PET-OMAD-S (machine-learned potential) run on CrMoCN in #187, neutral N self-interstitial, 32-site supercell, all Δμ = 0 relative to the elemental phases finished: formation energy E_f = 2.94 eV
DFT (r2SCAN) run on ordered AlAs0.75P0.25 in #215, neutral H in an interstitial position, 32-site supercell, all Δμ = 0 relative to the elemental phases finished: formation energy E_f = 2.12 eV
SevenNet-l3i5 (machine-learned potential) run on ordered Ba0.5Sr0.5TaO3 in #123, neutral O vacancy (site 2 of 3), 30-site supercell, all Δμ = 0 relative to the elemental phases finished: formation energy E_f = 5.80 eV
DFT (PBE) run on NbMoSe4 in P-6m2, neutral Nb interstitial, 24-atom cell, from the pure elements (remark: doubtful: it includes the strain energy of another functional's geometry) finished: formation energy E_f = 1.20 eV
SevenNet-0 (machine-learned potential) run on Cs2SnI6 in #225, neutral Cs self-interstitial, 36-site supercell, all Δμ = 0 relative to the elemental phases finished: formation energy E_f = -2.10 eV
PET-OMat-S (machine-learned potential) run on Ga2AlPSb2 in P3m1, neutral Sb vacancy (next to 3 Al and 1 Ga), 24-atom cell, from the pure elements finished: formation energy E_f = 2.70 eV
DFT (PBEsol) run on Al2CTe in #160, neutral C vacancy, 28-site supercell, all Δμ = 0 relative to the elemental phases finished: formation energy E_f = 0.73 eV
DFT (PBE) run on ZrN in #63, neutral Zr vacancy, +2.25% biaxial (10-10) strain, 32-atom supercell, Zr-rich conditions finished: formation energy E_f = 4.12 eV
MACE-MPA-0 (machine-learned potential) run on Fe3Co2Al in #123, neutral Fe vacancy (8-fold site), 24-site supercell, all Δμ = 0 relative to the elemental phases finished: formation energy E_f = 1.70 eV
DFT (PBE) run on Hf3S4Se2, neutral Se vacancy (site 2 of 2) in a sheet, 27-site supercell, all Δμ = 0 relative to the elemental phases finished: formation energy E_f = 3.12 eV
DFT (PBEsol) run on half-Heusler MgCuSn, neutral B in an interstitial position, 24-site supercell, all Δμ = 0 relative to the elemental phases finished: formation energy E_f = 2.84 eV
DFT-LDA run on HfSnS3Se in #156, neutral Sn self-interstitial, 24-site supercell, all Δμ = 0 relative to the elemental phases (remark: doubtful: it includes the strain energy of another functional's geometry) finished: formation energy E_f = 0.79 eV
MACE-MPA-0+D3(BJ) (machine-learned potential) run on WMoS4 in R3m, neutral W vacancy, 24-atom cell, from the pure elements finished: formation energy E_f = 4.80 eV
PET-OMat-S+D3(BJ) (machine-learned potential) run on SnSi7C8 in Pm, neutral Si vacancy (site 5 of 7), 32-atom cell, from the pure elements finished: formation energy E_f = 6.53 eV
SevenNet-l3i5 (machine-learned potential) run on CaFCl, neutral Ca vacancy (next to 6 Cl) in a sheet, 36-site supercell, all Δμ = 0 relative to the elemental phases finished: formation energy E_f = 7.68 eV
r²SCAN+D3(BJ)-ATM run on TaNbP2 in Pc, neutral Ta-on-Nb antisite, 32-atom cell, from the pure elements (remark: doubtful: it includes the strain energy of another functional's geometry) finished: formation energy E_f = 0.16 eV
PET-OMat-S+D3(BJ) (machine-learned potential) run on ordered W0.5Mo0.5Se2 in #187, neutral antisite Se on the W sublattice, 24-site supercell, all Δμ = 0 relative to the elemental phases finished: formation energy E_f = 4.22 eV
DFT (r2SCAN) run on theta-Al2O3, neutral O vacancy (site 2 of 3), 60-atom supercell, O-rich conditions finished: formation energy E_f = 6.80 eV
DFT (r2SCAN) run on antifluorite Ca2Ge, neutral Ca self-interstitial, 48-atom supercell, Ge-rich conditions finished: formation energy E_f = 1.98 eV
MACE-MPA-0 (machine-learned potential) run on GaAlP2 in P-4m2, neutral Ga-on-P antisite, 32-atom cell, from the pure elements finished: formation energy E_f = 1.98 eV
rev-vdW-DF2 run on wurtzite AlP, neutral H in an interstitial position, 36-atom supercell, Al-rich conditions (remark: doubtful: it includes the strain energy of another functional's geometry) finished: formation energy E_f = 2.12 eV
PET-MAD-S 1.6 (machine-learned potential) run on ordered W0.5Mo0.5S0.5Se1.5 in #156, neutral Se vacancy (site 3 of 3), 24-site supercell, all Δμ = 0 relative to the elemental phases (remark: doubtful: it includes the strain energy of another functional's geometry) finished: formation energy E_f = 3.04 eV
rev-vdW-DF2 run on tungstenite (WS2) in #194, neutral S vacancy, 24-atom supercell, W-rich conditions finished: formation energy E_f = 1.94 eV
PET-OMAD-S (machine-learned potential) run on RuCu2Al6 in #164, neutral Cu vacancy, 36-site supercell, all Δμ = 0 relative to the elemental phases finished: formation energy E_f = 0.78 eV